| crystal | case | method | remark | result |
|---|---|---|---|---|
| a-SiO2, surface OH number density = 4.1 per nm² | etch step (*O)2Si(OH)2 + HF(g) + NH3(g) → (*O)SiF(OH)2 + *OH + NH3(g) (HF breaking the Si-O back bond, with NH3 as the proton's relay), site with one Si atom initially bonded to four O atoms (1.60, 1.63, 1.64, 1.64 Å), 1.45 nm² surface cell | rev-vdW-DF2//r²SCAN+rVV10 | r2SCAN+rVV10 missed its lab check on barriers; a higher saddle may lie on the way; one patch of a glass that a learned potential made; one site of one small amorphous model; the saddle covers only a later part of the step; the saddle covers only part of the step; the surface is metastable, as it has a lower form | reverse activation energy from the adsorbed products 0.09 eV |
| Si(100)-(2×1), with one Cl on each dimer atom | etch step (*Si)2(*SiCl)SiCl + Cl(g) → (*Si)(*SiCl)SiCl2 + *Si• (Cl• breaking the Si-Si back bond; biaxially strained by -2%), 1.14 nm² cell | r²SCAN+rVV10 | this method missed its lab check on barriers; a barrierless path may exist; a lower path may exist; its electronic state is in doubt; semilocal DFT tends to lower or remove radicals' barriers; the saddle may be that of another motion | backward barrier from an intermediate 1.34 eV |
| Ge(100)-(2×1), with one F on each dimer atom | etch step (*Ge)GeF3 + HF(g) → *GeH + GeF4(g) (HF breaking the last Ge-Ge back bond; once the site has reacted with 2 F2), 1.28 nm² cell | rev-vdW-DF2//r²SCAN+rVV10 | r2SCAN+rVV10 missed its lab check on barriers; may include the relief of strain in an etched pit; other bonds change too | reverse activation energy relative to the adsorbed products 1.36 eV |
| GaN(10-10) with each surface Ga terminated by one F and each surface N by one H | etch step *GaF + HF(g) → *GaF-F + H (on 1 N) (HF splitting its H-F bond), 0.99 nm² surface cell | HSE06-D3(BJ)//r²SCAN+rVV10 | not checked against measurements; a higher saddle may lie on the way; the saddle covers only a later part of the step; the saddle covers only part of the step | reverse activation energy 0.99 eV |
| an O vacancy near the interface of amorphous HfO2 on amorphous SiO2 (model 2) | 2.6 Å into the amorphous HfO2 from interface 1, total charge 0, reaction: the O vacancy + H2 → 2 H on its cations | RPBE | one path at one site in one model; the products have a lower arrangement; not checked against measurements | reverse activation energy 2.35 eV; energy of the final state relative to the initial state -1.79 eV |
| β-Si3N4(0001) with 6.0 × 10^14 cm⁻² NH2 and 6.0 × 10^14 cm⁻² NH | etch step (*N)2(*NH)SiF + HF(g) + H2O(g) → (*N)(*NH)SiF2 + *NH + H2O(g) (HF breaking the Si-N back bond (to *N), with H2O as the proton's relay), 1.50 nm² surface cell | ωB97M-V//r²SCAN+rVV10 | r2SCAN+rVV10 missed its lab check on barriers; a barrierless path may exist; a higher saddle may lie on the way; the saddle covers only a later part of the step; the saddle covers only part of the step | reverse activation energy from the adsorbed products 0.37 eV |